{"compound": "Cu₂ZnSnSTeSe₂", "space_group": "P1, #1", "method": "rev-vdW-DF2", "energy of mixing from Cu2ZnSnSSe3 and Cu2ZnSnSTe3 in the P1 structure [meV/atom]": 3.680}